Simulation summary

Formula, Space group, Functional, Result
CdIn2Br2Cl2, C2/m, HSE06 hybrid DFT, computed direct band gap 2.90 eV; computed fundamental gap including spin–orbit effects 2.87 eV
Th6Mn23-type Zr6Fe23, Fm-3m, r2SCAN meta-GGA, electric field gradient Vzz at Zr 6.84 ×10²¹ V/m²; asymmetry parameter of the electric field gradient at Zr 0.00; absolute value of the nuclear quadrupole coupling constant of zirconium 29.1 MHz; max. NQR freq. (Zr) 8.73 MHz